Computed values

Q: What does r²SCAN give for Pd2ScSi (Pnma, orthorhombic)?
A: The size of the Pd NMR quadrupolar coupling C_Q is 69.3 MHz, the highest Pd NQR frequency is 18.9 MHz, the zz component of the Si electric-field-gradient tensor in its principal axis system is 1.61 ×10²¹ V/m² and the EFG asymmetry parameter η at the Si site is 0.40.